antifluorite magnesium silicide, biaxial ε∥ = +1%, (111) plane
functional: r2SCAN meta-GGA
unit-cell edge length a: 6.362 angstrom
crystal density: 1.979 g/cm³
nearest-neighbor distance averaged over all atoms: 2.733 angstrom
smallest first-neighbour distance of silicon: 2.733 angstrom
d_max from Si to its first coordination shell: 2.762 angstrom
strain perpendicular to the (111) plane: -0.389 %
experimental value: unstrained Mg2Si (CaF2 type, Fm-3m): a = 6.351 Å (300 K); unstrained Mg2Si (cubic, Fm-3m): density = 1.99 g/cm³ (298 K)

Sc2SiGeO7 (space group Cm), biaxial ε∥ = -2.25%, (001) plane
functional: r2SCAN meta-GGA
unit-cell edge length a: 6.380 angstrom
unit cell dimension b: 8.405 angstrom
c lattice constant: 4.897 angstrom
crystal density: 3.906 g/cm³
nearest-neighbor distance averaged over all atoms: 1.741 angstrom
smallest first-neighbour distance of germanium: 1.742 angstrom

In2Al2N3Sb (space group Pm), biaxial ε∥ = +1.5%, (100) plane
functional: r2SCAN meta-GGA
unit-cell edge length a: 5.828 angstrom
unit cell dimension b: 3.562 angstrom
c lattice constant: 6.540 angstrom
crystal density: 5.473 g/cm³
nearest-neighbor distance averaged over all atoms: 2.050 angstrom
smallest first-neighbour distance of nitrogen: 1.853 angstrom

CuCNS (space group P63mc)
functional: r2SCAN meta-GGA
unit-cell edge length a: 3.789 angstrom
c lattice constant: 10.91 angstrom
crystal density: 2.977 g/cm³
nearest-neighbor distance averaged over all atoms: 1.469 angstrom
smallest first-neighbour distance of copper: 1.884 angstrom
d_max from Cu to its first coordination shell: 1.884 angstrom
experimental value: a = 3.856, c = 10.97 Å (β, 2H, single crystal, X-ray diffraction); CuCNS (phase not stated): density = 2.846 g/cm³

KPtO6I (space group P312), +1.5% biaxial strain in the (11-20) plane
functional: r2SCAN meta-GGA
unit-cell edge length a: 5.230 angstrom
c lattice constant: 6.109 angstrom
crystal density: 5.310 g/cm³
nearest-neighbor distance averaged over all atoms: 2.019 angstrom
smallest first-neighbour distance of iodine: 1.913 angstrom
d_max from I to its first coordination shell: 1.916 angstrom

CuAu-type copper indium diselenide, biaxial ε∥ = -3%, (001) plane
functional: r2SCAN meta-GGA
unit-cell edge length a: 4.002 angstrom
c lattice constant: 6.000 angstrom
crystal density: 5.810 g/cm³
nearest-neighbor distance averaged over all atoms: 2.455 angstrom
smallest first-neighbour distance of selenium: 2.406 angstrom
d_max from Se to its first coordination shell: 2.602 angstrom
experimental value: unstrained CuInSe2 (chalcopyrite, I-42d): density = 5.77 g/cm³

Cd4SeTe3 (space group Pm), biaxial ε∥ = -1.5%, (001) plane
functional: HSE06 hybrid DFT
unit-cell edge length a: 7.358 angstrom
unit cell dimension b: 4.496 angstrom
c lattice constant: 8.025 angstrom
crystal density: 5.701 g/cm³
nearest-neighbor distance averaged over all atoms: 2.740 angstrom
smallest first-neighbour distance of tellurium: 2.802 angstrom

indium gallium aluminum phosphide (InGaAl2P4) (space group Amm2)
functional: r2SCAN meta-GGA
unit-cell edge length a: 3.945 angstrom
unit cell dimension b: 7.904 angstrom
c lattice constant: 11.14 angstrom
crystal density: 3.466 g/cm³
nearest-neighbor distance averaged over all atoms: 2.387 angstrom